Simulation summary

formula; space group; system; observed; method; remark; result
Ge1 Ni1 Pd1 (10-10) surface; No. 189; 5.4 Å film; -; GGA-PBEsol; -; work function φ 4.70 eV
Hg1 Na1 P1 S4 (100) surface; No. 82; 9.5 Å film; -; DFT-LDA; doubtful: the cells may differ in a second way, such as a distortion that only some of them made, so their differences needn't come from the stated change; computed smallest direct gap 2.359 eV
Fe6Ga2B; P31m; neutral Ga vacancy, 27-atom cell; -; r2SCAN meta-GGA; -; "average DOS within approximately ±0.4 eV of the Fermi level 0.441 states/eV per atom; spin polarization around the Fermi energy -45.18 %; maximum site-projected spin moment 2.865 Bohr magnetons"
Fe1 Na2 O4 Tl1; No. 10; -; -; r2SCAN meta-GGA; -; maximum site-projected spin moment 4.053 Bohr magnetons
L12 Pd3Sn; No. 221; -; a = 3.978 Å (ordered Cu3Au type); r2SCAN meta-GGA; -; unit cell dimension a 4.001 Å
Cs1 Nb1 Te4 Tl2 (001) surface; No. 121; 18.0 Å film; -; DFT-LDA; -; computed smallest direct gap 1.638 eV
Cs2AlF5 (cesium pentafluoroaluminate); No. 123; point defect Ga_Al, 1 in 4; -; MACE-MPA-0 (machine-learned potential); -; substitution energy E_sub 3.32 eV
Cl6 Li2 Rb1 Y1 (11-20) surface; No. 148; 13.0 Å film; -; rev-vdW-DF2; -; EA 2.86 eV
Bi1 Cu1 O2 (010) surface; No. 12; 9.0 Å film; -; HISS; -; EA 2.87 eV
Be1 Cd4 S1 Se4; No. 160; neutral point defect Va_Se (site 3 of 4), 40-atom cell; -; r2SCAN meta-GGA; -; "computed widest band gap in the vicinity of the Fermi level 1.365 eV; computed occupied-unoccupied gap 1.365 eV"
Au3Sn3BiSb2; P1; -; -; SCAN; -; average DOS within approximately ±0.4 eV of the Fermi level 0.419 states/eV per atom
Au3 V1 (0001) surface; No. 194; 6.9 Å film; -; r2SCAN meta-GGA; not the ground state; surface energy per unit area 1.00 J/m²